Computed values

At the r2SCAN with a full core hole level, an O atom (of a hydroxyl; neighbours Zn at 2.02 Å (which has 4 O), In at 2.19 Å (6 O), In at 2.25 Å (6 O); H at 1.017 Å; 1.02 Å from the defect) at interstitial H (charge +1; as a hydroxyl; nearest metals Ga at 2.5 Å, In at 2.6 Å, Zn at 2.7 Å, In at 2.8 Å and Ga at 2.8 Å) in amorphous oxide with a metal composition of In:Ga:Zn = 2:3:1 (remark: such values missed their lab check; a learned potential made the glass) shows a shift of the onset of the O K-edge absorption (relative to the same atom without the defect) of 1.66 eV and a shift of the centroid of the O K-edge absorption (relative to the same atom without the defect) of 1.38 eV.
According to LAK with a full core hole on r2SCAN geometries, an O atom (neighbours Ga at 1.90 Å (which has 4 O), Zn at 1.97 Å (4 O), Zn at 2.03 Å (3 O), In at 2.17 Å (5 O); 2.61 Å from the defect) at an O vacancy (charge 0; the missing O was bonded to 1 Ga and 3 Zn; nearest metals Ga at 1.6 Å, Zn at 1.7 Å, Zn at 1.8 Å, Zn at 2.7 Å and Zn at 3.0 Å) in amorphous oxide with a metal composition of In:Ga:Zn = 1:3:6 (remark: such values missed their lab check; a learned potential made the glass) has a shift of the onset of the O K-edge absorption (relative to the same atom without the defect) of -0.10 eV and a shift of the centroid of the O K-edge absorption (relative to the same atom without the defect) of -0.02 eV.
According to LAK with a full core hole on r2SCAN geometries, an O atom (neighbours Ga at 1.88 Å (which has 4 O), In at 2.06 Å (4 O), In at 2.23 Å (6 O); 1.68 Å from the defect) at an O vacancy (charge +2; the missing O was bonded to 1 In, 1 Ga and 1 Zn; nearest metals Ga at 1.9 Å, Zn at 2.0 Å, In at 2.6 Å, Ga at 3.3 Å and Ga at 3.3 Å) in amorphous oxide with a metal composition of In:Ga:Zn = 2:1:2 (remark: such values missed their lab check; a learned potential made the glass; includes a lasting rearrangement of the glass) has a shift of the onset of the O K-edge absorption (relative to the same atom without the defect) of -0.02 eV and a shift of the centroid of the O K-edge absorption (relative to the same atom without the defect) of -0.04 eV.
At the r2SCAN with a full core hole level, an O atom (neighbours Ga at 1.83 Å (which has 4 O), Ga at 1.84 Å (4 O), In at 2.33 Å (4 O); 3.62 Å from the defect) at an O vacancy (charge 0; the missing O was bonded to 1 In, 1 Ga and 1 Zn; nearest metals Zn at 1.5 Å, In at 1.6 Å, Ga at 2.6 Å, Ga at 3.3 Å and In at 3.7 Å) in amorphous InGaZnO4 cooled from the melt at 3 K/ps (remark: such values missed their lab check; a learned potential made the glass) shows a shift of the onset of the O K-edge absorption (relative to the same atom without the defect) of -0.31 eV and a shift of the centroid of the O K-edge absorption (relative to the same atom without the defect) of -0.01 eV.
According to r2SCAN with a full core hole, an O atom (of a hydroxyl; neighbours Ga at 1.85 Å (which has 4 O), In at 2.35 Å (6 O), In at 2.49 Å (6 O); H at 1.013 Å; 1.01 Å from the defect) at interstitial H (charge +1; as a hydroxyl; nearest metals Ga at 2.4 Å, In at 2.8 Å, Ga at 2.8 Å, In at 3.0 Å and Ga at 3.1 Å) in amorphous InGaO_x (In/Ga = 1/2) (remark: such values missed their lab check; a learned potential made the glass) has a shift of the onset of the O K-edge absorption (relative to the same atom without the defect) of 1.96 eV and a shift of the centroid of the O K-edge absorption (relative to the same atom without the defect) of 1.10 eV.
According to r2SCAN with a full core hole, an O atom (neighbours Ga at 1.90 Å (which has 5 O), Ga at 1.99 Å (4 O), In at 2.13 Å (6 O), In at 2.43 Å (6 O); 2.79 Å from the defect) at an O vacancy (charge +2; the missing O was bonded to 1 In and 2 Ga; nearest metals Ga at 2.3 Å, Ga at 2.4 Å, In at 2.4 Å, Ga at 3.1 Å and Ga at 3.1 Å) in amorphous InGaO_x (In/Ga = 2/1) (remark: such values missed their lab check; a learned potential made the glass; the structure isn't a minimum in HSE06; includes a lasting rearrangement of the glass) has a shift of the onset of the O K-edge absorption (relative to the same atom without the defect) of -0.37 eV and a shift of the centroid of the O K-edge absorption (relative to the same atom without the defect) of 0.10 eV.
According to LAK with a full core hole on r2SCAN geometries, an O atom (neighbours Ga at 1.89 Å (which has 4 O), Zn at 1.91 Å (3 O), Ga at 2.03 Å (3 O); 2.69 Å from the defect) at an O vacancy (charge 0; the missing O was bonded to 2 Ga and 1 Zn; nearest metals Ga at 1.5 Å, Ga at 1.7 Å, Zn at 2.6 Å, Zn at 3.2 Å and Ga at 3.6 Å) in amorphous GaZnO_x (Ga/Zn = 2/1) (remark: such values missed their lab check; a learned potential made the glass) has a shift of the onset of the O K-edge absorption (relative to the same atom without the defect) of -0.29 eV and a shift of the centroid of the O K-edge absorption (relative to the same atom without the defect) of -0.08 eV.
According to r2SCAN with a full core hole, an O atom (of a hydroxyl; neighbours In at 2.09 Å (which has 6 O), In at 2.19 Å (5 O); H at 0.976 Å; 0.98 Å from the defect) at interstitial H (charge +1; as a hydroxyl; nearest metals Zn at 2.5 Å, In at 2.6 Å, In at 2.6 Å, In at 3.3 Å and Zn at 3.4 Å) in amorphous oxide with a metal composition of In:Ga:Zn = 4:1:1 (remark: such values missed their lab check; a learned potential made the glass) has a shift of the onset of the O K-edge absorption (relative to the same atom without the defect) of 1.86 eV and a shift of the centroid of the O K-edge absorption (relative to the same atom without the defect) of 0.84 eV.
According to r2SCAN with half a core hole, an O atom (neighbours Ga at 1.85 Å (which has 4 O), Ga at 1.92 Å (4 O), Ga at 1.97 Å (4 O); 1.42 Å from the defect) at an O vacancy (charge +2; the missing O was bonded to 3 Ga; nearest metals Ga at 2.0 Å, Ga at 2.2 Å, Ga at 2.2 Å, Ga at 3.1 Å and Ga at 3.6 Å) in amorphous GaZnO_x (Ga/Zn = 5/1) (remark: such values missed their lab check; a learned potential made the glass) has a shift of the onset of the O K-edge absorption (relative to the same atom without the defect) of -0.08 eV and a shift of the centroid of the O K-edge absorption (relative to the same atom without the defect) of -0.79 eV.
According to LAK with a full core hole on r2SCAN geometries, an O atom (of a hydroxyl; neighbours Ga at 1.88 Å (which has 4 O), Ga at 1.92 Å (5 O); H at 0.981 Å; 0.98 Å from the defect) at interstitial H (charge +1; as a hydroxyl; nearest metals Ga at 2.4 Å, Ga at 2.6 Å, Ga at 2.8 Å, In at 3.1 Å and Zn at 3.1 Å) in amorphous oxide with a metal composition of In:Ga:Zn = 2:1:1 (remark: such values missed their lab check; a learned potential made the glass) has a shift of the onset of the O K-edge absorption (relative to the same atom without the defect) of 1.92 eV and a shift of the centroid of the O K-edge absorption (relative to the same atom without the defect) of 1.15 eV.
According to LAK with a full core hole on r2SCAN geometries, an O atom (neighbours Zn at 1.94 Å (which has 4 O), Zn at 2.00 Å (3 O), Zn at 2.00 Å (4 O), Zn at 2.13 Å (4 O); 2.59 Å from the defect) at an O vacancy (charge 0; the missing O was bonded to 4 Zn; nearest metals Zn at 1.6 Å, Zn at 1.8 Å, Zn at 1.9 Å, Zn at 2.1 Å and Zn at 3.5 Å) in amorphous InZnO_x (In/Zn = 1/3) (remark: such values missed their lab check; a learned potential made the glass) has a shift of the onset of the O K-edge absorption (relative to the same atom without the defect) of 0.14 eV and a shift of the centroid of the O K-edge absorption (relative to the same atom without the defect) of 0.09 eV.
According to LAK with a full core hole on r2SCAN geometries, an O atom (of a hydroxyl; neighbours Zn at 1.91 Å (which has 4 O), Zn at 1.99 Å (4 O), Ga at 2.35 Å (5 O); H at 0.993 Å; 0.99 Å from the defect) at interstitial H (charge +1; as a hydroxyl; nearest metals Zn at 2.2 Å, Zn at 2.5 Å, Ga at 2.7 Å, Zn at 2.7 Å and Ga at 2.8 Å) in amorphous GaZnO_x (Ga/Zn = 1/1) (remark: such values missed their lab check; a learned potential made the glass; includes a lasting rearrangement of the glass) has a shift of the onset of the O K-edge absorption (relative to the same atom without the defect) of 1.63 eV and a shift of the centroid of the O K-edge absorption (relative to the same atom without the defect) of 0.67 eV.